amorphous InGaZnO4 of low density (4.75 g/cm³), Ga atom (bonded to 5 O at 1.85 to 2.03 Å), defect-free, quenched sample 5 | r2SCAN with semicore states (remark: such values missed their lab check; a learned potential made the glass) | quadrupole coupling C_Q of ⁷¹Ga: -13.4 MHz